First-principles data

Calculations on the reaction Ru(C2H5)Cp(CO)2(g) + 7 NH3(g) → Ru(s) + 7 HCN(g) + 2 CO(g) + 12 H2(g) with ωB97M-V with measured sublimation enthalpies (remark: this method missed its lab check) yield an enthalpy change of the reaction at 298 K of 13.39 eV.
With r2SCAN+rVV10, we obtain for the band of the O-H stretch of weakly hydrogen-bonded OH bonded to two Al (2 modes per cell) at the reacting site after the step O-H* + SiCl4 → O-SiCl3* + HCl on hydroxylated α-Al2O3(0001) surface with 15.3 bridging OH groups per nm² (1.4 nm² surface cell) (remark: such values missed their lab check in r2SCAN+rVV10; the product may have lower forms) a harmonic band position averaged over modes with intensities as weights of 3814 cm-1 and a harmonic wavenumber ν̃ of the deuterated analogue (D instead of H) of 2777 cm-1.
With r2SCAN+rVV10, we obtain for wurtzite AlN with Yb on 33.3% of the cation sites (stress-free, one quasi-random Al32Yb16N48 cell) a longitudinal bulk acoustic wave velocity along the c axis, open circuit of 6.67 km s⁻¹.
With harmonic transition-state theory on optB88-vdW//rev-vdW-DF2, we obtain for the reaction Mo(N(CH3)2)3* → Mo(N(CH3)2)2* + N(CH3)2* on Mo(110) (remark: the same calculation in rev-vdW-DF2 missed its lab check on barriers) a lg(k_fwd/s⁻¹) at 200 °C of 7.3, a lg(k_fwd/s⁻¹) at 300 °C of 8.3, a lg(k_fwd/s⁻¹) at 400 °C of 9.0 and a log10 k_b (s⁻¹ per site, unit coverages) at 300 °C of 1.4.
Calculations on the reaction AlMe3 → AlC2H6* + CH3* (AlMe3 = trimethylaluminium) on amorphous SiO2 film surface with an areal OH density of 4.1/nm² (1.45 nm² periodic slab, gas held at 10 Pa) with transition-state theory on r2SCAN+rVV10 (remark: this method missed its lab check on sticking probabilities; one patch of a glass that a learned potential made; the slab has a lower form; with estimated vibrations) yield a log10 of net reaction events per site per second at 150 °C, disregarding competing reactions of -19.9, a log10 of net reaction events per site per second at 250 °C, disregarding competing reactions of -16.3, a log10 of net reaction events per site per second at 350 °C, disregarding competing reactions of -13.9 and a log10 of net reaction events per site per second at 450 °C, disregarding competing reactions of -12.1.
With transition-state theory on optB88-vdW//r2SCAN+rVV10, we obtain for the reaction [C4H11O3P]* + Mo(PhEt)2 → [C4H11O3P]Mo(PhEt)* + PhEt (Mo(PhEt)2 = bis(ethylbenzene)molybdenum) at a full inhibitor layer of butylphosphonic acid (bound by BuPO3H2 → PC4H10O3* + ½ H2; 5.4 per nm²) on bare W(110) (1.48 nm² cell, gas at 10 Pa) (remark: not checked against measurements; from a constrained structure, not a true saddle; with estimated vibrations) an Arrhenius activation energy of the surface reaction starting from the adsorbed state at 250 °C of 6.64 eV, a log10 of the first-order rate constant for reaction of the adsorbed species, in s⁻¹, at 250 °C of -52.3 and a base-10 logarithm of the reactive sticking coefficient, 250 °C of -63.2.
With ωB97M-V//r2SCAN+rVV10, we obtain for HI adsorbed on hydroxylated monoclinic HfO2(-111), with 2.3 terminal OH and 2.3 bridging OH per nm² (coverage 0.76 per nm², reacted: split into I (on Hf) and H (on O), 1 I-H bond opened) (remark: not checked against measurements; other products may be lower) a ΔE_ads, reactive, from the gas phase (exothermic < 0) of -1.68 eV.
With ωB97X-D3(BJ), we obtain for gaseous RhI2⁺ (triplet, rearranged, cation of: rhodium diiodide) an ω_harm (mode 1 of 3, numbered by increasing wavenumber) of 120 cm-1, an ω_harm (mode 2 of 3, numbered by increasing wavenumber) of 134 cm-1 and an ω_harm (mode 3 of 3, numbered by increasing wavenumber) of 241 cm-1.